LDA gives a (110) slab of CsCl-type LiHg (film 9.2 angstroms in thickness) an E_surf of 0.72 J/m2. rev-vdW-DF2 predicts that a sheet of α-GeSe in Pnma (3 layers) has an energy of cleavage of 0.50 J/m2. optB88-vdW gives YSc2InN4 in Pmm2 (ε_biaxial = +2%, strain plane (001) in the ordered-cell basis) a computed largest energy gap near the Fermi level of 0.769 eV and a computed HOMO-LUMO gap of 0.769 eV. GGA-PBE gives HfZrTiN3 in Imm2 a mean atomic volume of 11.2 Å³/atom. HSE06@PBE predicts that a nanosheet of PbSnO2 in P4mm (2 layers thick) (remark: doubtful) has an IP of 6.02 eV. r²SCAN predicts that a (11-20) slab of Zr2CN in R-3m (film 4.9 angstroms in thickness) has a computed band-gap energy of 0.00 eV. PBEsol+D3(BJ) predicts that a (11-20) slab of Al2GaP2As in P3m1 (film 5.9 angstroms in thickness) has an IP of 5.38 eV. r²SCAN predicts that a neutral N vacancy (site 4 of 5) in Sc5Al3N8 in P-6m2 (48-atom cell) has a mean outward NN displacement Δr around the defect of 0.044 angstrom and a maximum displacement of a host atom from its unrelaxed position of 0.164 angstrom. r²SCAN gives Bi4Se3SI4 in Pm (remark: doubtful: the cell and its end members may not have kept one structure) a mixing energy relative to BiSI and BiSeI in the Pnma structure of 1.474 meV per atom. GGA-PBE gives the (100) surface of IrNiSi2 in Pmn21 (3.5 Å film) an E_vac − EF of 4.55 eV. GGA-PBE predicts that InGaS3 in Cc (remark: doubtful) has a hole eff. mass (directional harmonic avg.) of 0.696 m₀. HSE06@PBE gives a (11-20) slab of alpha-germanium telluride (film 8.3 angstroms in thickness) an E_vac − E_CBM of 3.87 eV. Experimentally, GeTe (R3m) has an electron affinity of 4.2 eV (2e+20 carriers per cm³, from Al-Al2O3-GeTe junction, tunnelling). GGA-PBEsol gives ordered Mo1.5W0.5Pt3Au3 in I4mm a total magnetic moment per atom of 0.46 μB/atom. GGA-PBE predicts that TiTaSi2 in Immm has a ΔEf of -0.40 eV per atom. GGA-PBE gives LaSbO4 in Pbcn a computed smallest direct gap of 3.169 eV. r²SCAN predicts that a substitutional As impurity at the P site (site 3 of 3) in Sr2Cu6P5 in Fmmm (1-in-10 replacement) has an electronic DOS in a window of about ±0.4 eV centered on the Fermi energy of 0.203 states/eV per atom. PET-MAD-S 1.6 (machine-learned potential) gives Ga substituting for Sn (site 1 of 2) in Ni2CuSn in Amm2 (1 in 8) a substitution energy of -0.43 eV. GGA-PBE gives a (010) slab of ordered Sr0.6Ca0.4O in C2/m (film 5.2 angstroms in thickness) an IP of 2.26 eV. GGA-PBEsol predicts that Li2SbNbO6 in R-3 has an a of 5.151 angstrom and a c of 13.75 angstrom. rev-vdW-DF2 predicts that a sheet of GeBi2Te4 in R-3m (2 layers) has a hole eff. mass (directional harmonic avg.) of 0.269 m₀. GGA-PBE gives a (100) slab of Ni2InBi in Pmn21 (film 6.1 angstroms in thickness) an E_surf of 0.87 J/m2. GGA-PBE gives a neutral Mo-on-Nb antisite in NbMoSe4 in P-6m2 (24-atom supercell, elemental reference states) (remark: doubtful: it includes the strain energy of another functional's geometry) an energy of formation of 0.38 eV. r²SCAN gives a nanosheet of ordered In0.5Ga0.5Te0.75Se0.25 an E_mix (reference: InGaSe2 and InGaTe2 sheets of the same type) of -4.746 meV per atom. GGA-PBEsol gives ordered TiSi0.5Ge0.5 in Pm an electronic DOS in a window of about ±0.4 eV centered on the Fermi energy of 0.576 states/eV per atom.